DFT results

the gas-phase dissociative ionization e⁻ + ZnMe(dmp) → Zn(dmp) + CH3⁺ + 2 e⁻ (dmp: 3-dimethylaminopropyl) was studied in PBE0-D3(BJ)//ωB97X-D3(BJ) (remark: not checked against measurements), where its 0 K thermochemical threshold energy equals 13.06 eV. Within ωB97M-V//ωB97X-D3(BJ), the gas-phase dissociative ionization e⁻ + SiMe(NCO) → SiMe + NCO⁺ + 2 e⁻ (remark: not checked against measurements) is found to have a 0 K thermochemical threshold energy of 16.53 eV. Within ωB97M-V//ωB97X-D3(BJ), the gas-phase ion-pair dissociation e⁻ + ZnCl2(NH3) → ZnCl(NH3)⁺ + Cl⁻ + e⁻ (remark: not checked against measurements) is found to have a 0 K thermochemical threshold energy of 7.16 eV. Within PBE0-D3(BJ)//ωB97X-D3(BJ), the gas-phase ion-pair dissociation e⁻ + IrF2Cl2 → IrFCl2⁺ + F⁻ + e⁻ (remark: not checked against measurements; a ground state's spin is unsure) is found to have a 0 K thermochemical threshold energy of 9.91 eV. dissociative electron attachment to gas-phase PO(OH) yielding P(OH)⁻ + O was studied in ωB97M-V//ωB97X-D3(BJ) (remark: not checked against measurements), where its 0 K thermochemical threshold energy equals 6.59 eV. the gas-phase dissociative electron attachment e⁻ + SeMe(SMe) → SeMe⁻ + SMe was studied in ωB97M-V//ωB97X-D3(BJ) (remark: not checked against measurements), where its 0 K thermochemical threshold energy equals 0.68 eV. Within r²SCAN-D4//ωB97X-D3(BJ), dissociative electron attachment to gas-phase AsF5 yielding AsF4⁻ + F (remark: not checked against measurements) is found to have a 0 K thermochemical threshold energy of -0.01 eV. the gas-phase dissociative electron attachment e⁻ + MoO2(OH) → MoO(OH)⁻ + O was studied in ωB97M-V//ωB97X-D3(BJ) (remark: not checked against measurements), where its 0 K thermochemical threshold energy equals 5.08 eV.